Calculated properties

Compound, Case, Method, Remark, Result
(101)-oriented alpha-cristobalite SiO2 with 4.9 surface NH2 sites per nm², "band of the rock of CH3 bonded to Si (the 2nd highest in wavenumber of 3 such; 2 modes per cell) at the reacting site after the step N-H* + SiMe3(NMe2) → N-SiMe3* + HNMe2, A_cell = 1.6 nm²", r2SCAN+rVV10, one of several forms of this termination; the product may have lower forms, participation of the named motion in the band 60 %
clean tungsten (110) surface, "reaction HfCp(NMe2)3 → Hf(C5H5)(NMe2)2* + NMe2* (HfCp(NMe2)3 = (cyclopentadienyl)tris(dimethylamido)hafnium) at a full inhibitor layer of butyl(dimethylamino)dimethylsilane (bound by SiMe2(nBu)(NMe2) → SiC8H20N* + ½ H2; 2.0 per nm²), less one molecule per cell,, supercell area 1.48 nm², p_gas = 10 Pa", transition-state theory on r2SCAN+rVV10, "not checked against measurements; from a constrained structure, not a true saddle; the top may be a constrained point on the way into the layer; with estimated vibrations", log10(ν / s⁻¹) of the reaction out of the adsorbed state at 250 °C 8.2; log10(k/s⁻¹) from the adsorbed state at 250 °C 3.0